First-principles data

Calculations on Ge$_{2}$Sn$_{3}$C$_{3}$ (Pm, #6) (-0.75% strain applied along the [100] axis) with HSE06 yield a calculated E$_{gap}$ of 0.00 eV.